Calculated properties

LaGa2/SiGe (001) / r²SCAN / γ_int 0.42 J/m^2
HfSi/Si (111), with segregated Mg / r²SCAN / γ_int 1.00 J/m^2
VSi2/Si (111), with segregated B / r²SCAN / γ_int 1.88 J/m^2
Hf5Si3/Si (111), with segregated Ga / r²SCAN / γ_int 0.98 J/m^2